Simulation summary

Crystal & Symmetry & Case & Functional & Remark & Result \\
\hline
Si(110), with one H on each top Si atom & - & surface Si atom (bonded to H and 3 Si; level with the surface's top heavy atom; one of 12 alike) & r2SCAN ΔSCF on r2SCAN+rVV10 geometries & - & Si 2p3/2 XPS binding energy on the vacuum scale with single-line experimental calibration 104.13 eV; XPS chemical shift of Si 2p3/2 from the substrate component 0.24 eV; initial-state Si 2p3/2 chemical shift referenced to the substrate signal -0.11 eV; final-state (screening) contribution to the Si 2p3/2 binding energy shift from the substrate line 0.35 eV \\
C (carbon) & Fd$\bar{3}$m & Pd at a substitutional site (Pd$_{\mathrm{C}}$) & r2SCAN with HSE06 band edges & a charge may not be stable & lowest charge state that is stable -2 e \\